DFT results

At the DFT-HSE06 level, a regular Hf atom (as a self-trapping site) near the interface of HfO2/nitrided SiO2 on Si(001) (0.5 Å into the amorphous SiO2 from interface 3, the second interface of SiO2 with HfO2, at a site bonded to 2 N + 3 O, Fermi level at the VBM of Si) (remark: one site in one model; not checked against measurements) shows a relative formation energy at q = 0, referenced to the neutral site as built of 0.00 eV.